PBE gives cryolite-type Na3ScCl6 (-2.4% biaxial strain parallel to (001)) a cell volume per atom of 24.0 Å³/atom.
PBE gives Al1 Co4 O8 Si1 in No. 216 (+2.4% strain along the [111] axis, no transverse cell relaxation) a near-Fermi-level density of states (DOS, window half-width ≈ 0.4 eV) of 0.586 states/eV per atom, a spin polarisation near the Fermi level of -90.61 %, a largest on-site spin moment of 2.630 Bohr magnetons, a total energy per atom referenced to zero strain of 5.034 meV per atom and a uniaxial tensile stress (negative in compression) of 6.630 GPa.
PET-OMat-S (machine-learned potential) predicts that Cu5 Eu1 K1 Pd5 in No. 35 has a cell volume per atom of 17.4 Å³/atom.
PBEsol gives C2 Si1 Zr1 in No. 160 an electron effective mass of 0.49 m0.
GFN1-xTB (tight binding) gives Si11 Sn1 in No. 8 a mh* (harmonic average over directions) of 0.255 m0.
SevenNet-l3i5 (machine-learned potential) gives C2 Cu1 In1 O6 in No. 148 (+1.5% biaxial strain parallel to (0001)) a cell volume per atom of 10.9 Å³/atom.
rVV10 gives Pb2LaTaO6 in Pmm2 a cell volume per atom of 17.7 Å³/atom.
MACE-MPA-0 (machine-learned potential) gives MnNbAs2 in P-3m1 (+2% biaxial strain in the (0001) plane, other dimensions held) a total energy per atom referenced to zero strain of 5.612 meV per atom and an average in-plane normal stress (+ tensile, − compressive) of 2.576 GPa.